DFT results

Calculations on Cs₂TiGe₃O₉ (space group P6₃/m) ((0001)-plane biaxial strain: +1.5%) with GGA-PBE yield an effective mass of electrons of 0.91 m0.

With r²SCAN, we obtain for TiZrO₄ (space group Pmn2₁) a calculated density of 4.823 g cm⁻³, a mean NN distance of 1.994 Å, an a of 3.131 Å, a unit-cell parameter b of 9.470 Å, a unit-cell edge length c of 4.717 Å and an avg. NN distance at the Ti site (6 neighbors) of 1.988 Å. Experimentally, TiZrO4 (orthorhombic, Pbcn) has a density of 5.15 g/cm³ (theoretical density from unit cell).

Calculations on InAlN₂ (space group Cm) with GGA-PBEsol yield a frequency of the lowest Γ-point optical mode (negative values denote imaginary frequencies) of 89.66 cm-1.

Calculations on CoCuAl₂ (space group P4/mmm) (uniaxial strain ∥ [001]: -1.5%) with GGA-PBE yield an a of 2.902 Å, a unit-cell edge length c of 5.918 Å, a calculated density of 5.880 g cm⁻³, a mean NN distance of 2.503 Å, a smallest first-neighbour distance of aluminum of 2.476 Å and a maximum distance from Al to its first-shell neighbors of 3.146 Å.

With MS2, we obtain for LiO₄I (space group I4₁/a) (remark: doubtful: it includes the strain energy of another functional's geometry) a formation energy from the elements of -0.51 eV/atom.

Calculations on LaAlO₃ (space group P3m1) with MACE-MPA-0 (machine-learned potential) (remark: doubtful: the cell is unstable against strain in DFT) yield an elastic stiffness constant C11 of 146.2 GPa, an elastic stiffness constant C12 of 106.6 GPa, an elastic stiffness constant C13 of 28.78 GPa, an elastic stiffness constant C33 of 24.31 GPa and an elastic stiffness constant C44 of 31.84 GPa.

Calculations on alpha-Ti₃C₂Si ((0001)-plane biaxial strain: -1.5%) with GGA-PBE yield a strain perpendicular to the (0001) plane of 0.840 %.

With GFN1-xTB (tight binding), we obtain for Ga₃PAs₂ (space group P3m1) (+1.5% (0001) biaxial strain, out-of-plane dimension fixed) a strain energy Es of 4.687 meV/atom and an average of the two in-plane principal stresses (tension taken as positive) of 2.055 GPa.

Calculations on β-Zr₂N₂S (+2.25% shear deformation between [11̄00] and [112̄0]) with GGA-PBEsol yield a computed lowest direct band-gap energy E_dir of 1.582 eV.

Calculations on WSnTe₄ (space group P3m1) with PET-OMat-S (machine-learned potential) (remark: doubtful: it includes the strain energy of another functional's geometry) yield a formation energy from the elements of 0.10 eV/atom.

With r²SCAN, we obtain for Ti₂SSe₂Te (space group P3m1) a computed band gap Eg of 0.00 eV.

With LDA, we obtain for YMnC (space group P4/nmm) an electronic DOS in a window of about ±0.2 eV centered on the Fermi energy of 0.936 states/eV per atom.